First-principles data

We ran r2SCAN on a neutral Hf vacancy in Hf5 Si3 in P6₃/mcm and found that its change of the net moment by a vacancy is 0.00 μB.
We ran r2SCAN on a neutral N vacancy in In2 Mg1 N2 in R3̄m and found that its change of the net moment by a vacancy is 0.00 μB.
When a neutral Cu vacancy in Ba1 Cu1 La1 Se3 in Pnma is calculated with r2SCAN, the change of the net moment by a vacancy is 0.00 μB.
We ran r2SCAN on a neutral S vacancy in Bi1 In1 S2 in R3̄m and found that its change of the net moment by a vacancy is 0.00 μB.
When a neutral Ni vacancy in MgNiGe2O6 in R3 is calculated with r2SCAN+U, the change of the net moment by a vacancy is 0.00 μB.
When a neutral S vacancy in S1 Tl1 Zr3 in Cmcm is calculated with r2SCAN, the change of the net moment by a vacancy is 0.00 μB.
We ran r2SCAN on a neutral Ca vacancy in Ag8 Ca1 Zn4 in I4/mmm and found that its change of the net moment by a vacancy is 0.00 μB.
When a neutral Te vacancy in Cu3TaTe4 in P-43m is calculated with HSE06, the change of the net moment by a vacancy is 0.00 μB.
We ran r2SCAN+U on a neutral O vacancy in Ag1 Fe1 O7 V2 in P1̄ and found that its change of the net moment by a vacancy is 0.00 μB.
We ran r2SCAN on a neutral O vacancy in Dy2O3 in Ia-3 (remark: 4f moments left out) and found that its change of the net moment by a vacancy is 0.00 μB.
When a neutral Cd vacancy in Be1 Cd3 Se4 in P4̄3m is calculated with r2SCAN+rVV10, the change of the net moment by a vacancy is 0.00 μB.
We ran r2SCAN on a neutral O vacancy in Cr1 Ni1 O4 in Cmcm and found that its change of the net moment by a vacancy is 2 μB.
When a neutral O vacancy in Bi2 O4 Pd1 in P4/ncc is calculated with r2SCAN, the change of the net moment by a vacancy is 0.00 μB.
We ran r2SCAN on a neutral Pt vacancy in BaPt2 in Fd-3m and found that its change of the net moment by a vacancy is 0.00 μB.
When a neutral Ba vacancy in Al6 Ba1 Pt1 in Imm2 is calculated with r2SCAN, the change of the net moment by a vacancy is 0.00 μB.
When a neutral Zr vacancy in O3 Sn1 Zr1 in R3̄ is calculated with r2SCAN, the change of the net moment by a vacancy is 0.00 μB.
When a neutral Hf vacancy in Hf1 O4 Sn1 in Cmmm is calculated with r2SCAN, the change of the net moment by a vacancy is 0.00 μB.
We ran r2SCAN on a neutral Y vacancy in Ag4 Al4 Y3 in Immm and found that its change of the net moment by a vacancy is 0.00 μB.
When a neutral Ga vacancy in Ag1 As2 Ga3 Te2 in P4̄m2 is calculated with r2SCAN+rVV10, the change of the net moment by a vacancy is 0.00 μB.
When a neutral Li vacancy in rocksalt LiCl in Fm3̄m is calculated with r2SCAN, the change of the net moment by a vacancy is 0.00 μB.
We ran r2SCAN on a neutral Pt vacancy in Mn1 Pt2 Ti1 in P4/mmm and found that its change of the net moment by a vacancy is -0.19 μB.
When a neutral S vacancy in olivine-type Lu₂ZnS₄ is calculated with r2SCAN, the change of the net moment by a vacancy is 0.00 μB.
When a neutral C vacancy in C3 Hf2 Zr1 in P3̄m1 is calculated with r2SCAN, the change of the net moment by a vacancy is 0.00 μB.
We ran r2SCAN+rVV10 on a neutral Ge vacancy in Ge1 Sc2 Te4 in C2/m and found that its change of the net moment by a vacancy is 0.00 μB.
When a neutral O vacancy in O6 Pb1 Te1 Ti1 in P3̄1c is calculated with r2SCAN, the change of the net moment by a vacancy is 0.00 μB.
When a neutral O vacancy in Sr5Cu2O8 in I4/mmm is calculated with r2SCAN+rVV10, the change of the net moment by a vacancy is 0.00 μB.
When a neutral In vacancy in Ba3 Bi4 In4 in C2/m is calculated with r2SCAN+rVV10, the change of the net moment by a vacancy is 0.00 μB.
When a neutral La vacancy in Ag4 La1 Mg1 in Cmmm is calculated with r2SCAN, the change of the net moment by a vacancy is 0.00 μB.
When a neutral O vacancy in orthorhombic La₃Ni₂O₇ in Cmcm is calculated with r2SCAN, the change of the net moment by a vacancy is 2 μB.
We ran r2SCAN on a neutral Ag vacancy in Ag1 Cu1 Se2 in P4₂/ncm and found that its change of the net moment by a vacancy is 0.00 μB.
We ran r2SCAN on a neutral Ni vacancy in Ni4 O8 Sr1 in R3̄m and found that its change of the net moment by a vacancy is 0.00 μB.
When a neutral O vacancy in Na2 O3 Si1 in Cmc2₁ is calculated with HSE06, the change of the net moment by a vacancy is 0.00 μB.